Simulation summary

With RPBE, we obtain for the (111) CoTcSb2O6 surface (space group C2/c, No. 15) (remark: relaxed again to a volume 9% larger than its try's) an energy of adsorption of H2O (GGA-RPBE) of -0.49 eV.
Calculations on the (100) surface of WRh (space group Pmma) (slab: large) with RPBE yield an energy of adsorption of H2O (GGA-RPBE) of -0.33 eV, an energy of adsorption of NH3 (GGA-RPBE) of -0.70 eV and an E_ads(H2O) − E_ads(NH3) (RPBE) of 0.38 eV.
Calculations on the (001) YAgTe2 surface (space group P-42_1m, No. 113) with RPBE yield an energy of adsorption of H2O (GGA-RPBE) of -0.62 eV.
With RPBE, we obtain for the (10-1) Bi5Ir2O12 surface (space group C2/m, No. 12) (slab: large) an energy of adsorption of H2O (GGA-RPBE) of -0.39 eV, an energy of adsorption of NH3 (GGA-RPBE) of -0.28 eV and an E_ads(H2O) − E_ads(NH3) (RPBE) of -0.115 eV.